| Compound | System | Theory | Remark | Final-state (FS) bond length of the new Co–O bond [Å] |
|---|---|---|---|---|
| Cu2O(100) with bridging OH at an areal density of 5.6/nm², standing in for copper's native oxide | reaction O-H* + CoCp(CO)2 → O-Co(CO)2* + CpH (CoCp(CO)2 = dicarbonyl(cyclopentadienyl)cobalt), A = 1.43 nm² per cell | r²SCAN+rVV10 | a structure isn't fully relaxed | 1.74 |